Ag3Cs3As2 (R-3m, #166), temperature: 600, doping: 19 | GGA-PBEsol | electron inertial (conductivity) effective mass at 600 K for n = 10¹⁹ cm⁻³ 0.48 m_e | Fermi surface complexity factor at an electron concentration of 10¹⁹ cm⁻³ and 600 K 2.9 | best-axis power factor S²σ at optimal electron doping at 600 K for a relaxation time of 10 fs 55.5 μW/(cm K²) | hole conductivity effective mass at 600 K and a carrier concentration of 10¹⁹ cm⁻³ 1.62 m_e | Fermi surface complexity factor at a hole concentration of 10¹⁹ cm⁻³ and 600 K 2.4 | maximum p-type power factor along the best axis at 600 K (τ = 10 fs) 30.4 μW/(cm K²)
Na2AgBi (Cmcm), temperature: 600, doping: 19 | r²SCAN | electron inertial (conductivity) effective mass at 600 K for n = 10¹⁹ cm⁻³ 0.33 m_e | Fermi surface complexity factor at an electron concentration of 10¹⁹ cm⁻³ and 600 K 1.9 | best-axis power factor S²σ at optimal electron doping at 600 K for a relaxation time of 10 fs 57.0 μW/(cm K²) | hole conductivity effective mass at 600 K and a carrier concentration of 10¹⁹ cm⁻³ 0.54 m_e | Fermi surface complexity factor at a hole concentration of 10¹⁹ cm⁻³ and 600 K 4.2 | maximum p-type power factor along the best axis at 600 K (τ = 10 fs) 101.9 μW/(cm K²)